First-principles data

rev-vdW-DF2 run on CH3CC* dissociation to CH2CC* + H* at the (0001) surface of ruthenium (remark: not checked against measurements) finished: energy change of the surface reaction, each species adsorbed on its own = 0.14 eV
optB88-vdW//r²SCAN+rVV10 run on clean Mo(110) surface, reaction GaCl3 → GaCl2* + Cl* at a full inhibitor layer of aniline (bound by aniline → C6H6N* + ½ H2; 2.6 per nm²), simulation cell cross-section 1.54 nm² (remark: not checked against measurements; the inhibitors move aside, over an unknown barrier) finished: ΔE, separated reactants → adsorbed products = -1.26 eV
HSE06-D3(BJ)//r²SCAN+rVV10 run on amorphous SiO2 with 4.1 OH per nm², carrying the product of O-H* + Mo(PhEt)2 → O-Mo(PhEt)(PhEt·H)*, reaction Mo(PhEt)(PhEt·H)* + H2 → MoH(PhEt)* + PhEt·H2, 1.45 nm² cell (remark: not checked against measurements; one patch of a glass that a learned potential made; the precursor's own reaction is doubtful; the slab has a lower form) finished: ΔE, separated reactants → adsorbed products = 0.39 eV, energy of the separated products relative to the separated reactants = 1.60 eV, by-product desorption energy = 1.21 eV
rev-vdW-DF2//r²SCAN+rVV10 run on Si(110) surface with each topmost Si atom capped by one hydrogen atom, reaction B2H6 → B2H5* + H* (opening one of the surface's Si-Si bonds), simulation cell cross-section 1.25 nm² (remark: not checked against measurements) finished: ΔE, separated reactants → adsorbed products = 0.53 eV
rev-vdW-DF2 run on Ir(CH2CHCH2)(CO)3* dissociation to Ir(CH2CCH2)(CO)3* + H* at the (211) surface of iridium (remark: this method puts whole depositions too far uphill) finished: energy change of the surface reaction, each species adsorbed on its own = -1.12 eV